| Compound | Symmetry | Case | Theory | Remark | Substitution energy [eV] |
|---|---|---|---|---|---|
| ordered In0.5Ga0.5As | Pmm2 | S at the As position (next to 3 Ga and 1 In), 1 of 12 replaced | rVV10 | doubtful: it includes the strain energy of another functional's geometry | -0.31 |
| rhombohedral BiFeO3 | - | Cr at the Bi position, 1 of 8 replaced | HSE06 | - | -1.48 |
| Ca4PdAg | P4/mcc | Ni at the Pd position, 1 of 4 replaced | AM05 | doubtful: it includes the strain energy of another functional's geometry | 1.65 |
| BaNiO3 | P63mc | Zn at the Ni position, 1 of 6 replaced | r²SCAN | doubtful: it includes the strain energy of another functional's geometry | 2.03 |
| β-BiTaO4 | - | K at the Bi position (site 2 of 2), 1 of 4 replaced | MACE-MPA-0+D3(BJ) (machine-learned potential) | - | 1.45 |
| CrRh | P4/mmm | Co at the Rh position, 1 of 16 replaced | LAK | doubtful: it includes the strain energy of another functional's geometry | 0.76 |
| Fr2Ga3 | Fmmm | In at the Ga position (5-fold site), 1 of 18 replaced | PET-MAD-S 1.6 (machine-learned potential) | - | -0.04 |
| BeZn3Se4 | P-43m | Te at the Se position, 1 of 16 replaced | r²SCAN | - | 0.83 |
| Zr8N3O2 | C2/m | Hf at the Zr position (next to 2 N and 2 O), 1 of 16 replaced | GAM | doubtful: it includes the strain energy of another functional's geometry | 0.12 |
| GdAgCu4 | F-43m | Au substituting for Cu, 1 in 16 | r²SCAN | doubtful: it includes the strain energy of another functional's geometry | -0.60 |
| fergusonite YNbO4 | - | Sr at the Nb position, 1 of 4 replaced | LDA | doubtful: it includes the strain energy of another functional's geometry | 8.44 |
| alpha-Bi | - | substitutional Ge, 1 of 32 replaced | r²SCAN | doubtful | 0.74 |
| 4Hb-TaSe2 | P63/mmc | Cu substituting for Ta (site 2 of 2), 1 in 12 | PET-OMat-S (machine-learned potential) | doubtful: it includes the strain energy of another functional's geometry | 2.97 |
| Cs2RbAlCl6 | Fm-3m | Sr substituting for Rb, 1 in 4 | HSE06 | - | 1.27 |
| RuB | P-6m2 | Co substituting for Ru, 1 in 18 | PBEsol | - | 0.77 |
| Nb2AuC | P63/mmc | N substituting for C, 1 in 8 | LDA | doubtful: it includes the strain energy of another functional's geometry | -2.00 |
| Ag4CdGe2S7 | Cc | Br at the S position (site 6 of 7), 1 of 14 replaced | HSE06 | - | 0.55 |
| ZrCoNiSn | F-43m | Pd substituting for Co, 1 in 8 | SevenNet-l3i5 (machine-learned potential) | - | -0.60 |
| ZrNiCuAl | F-43m | Ag substituting for Cu, 1 in 8 | PBEsol | - | 0.66 |
| Y3Sc3In2N8 | P2/m | S at the N position (next to 1 In, 2 Sc and 3 Y), 1 of 16 replaced | r²SCAN+D3(BJ)-ATM | - | 0.75 |
| Zn2SeTe | Pmm2 | Sb substituting for Se (site 2 of 2), 1 in 6 | SCAN+rVV10 | doubtful: it includes the strain energy of another functional's geometry | 2.29 |
| SnSiTe3 | P-1 | In at the Sn position, 1 of 6 replaced | vdW-DF-cx | doubtful: it includes the strain energy of another functional's geometry | 0.12 |
| Ba5Sr2Ca5 | C2/m | K at the Sr position, 1 of 6 replaced | r²SCAN | - | 0.49 |
| Ca2Ta2O7 | Fd-3m | Ag at the Ta position, 1 of 8 replaced | PBEsol | - | 12.06 |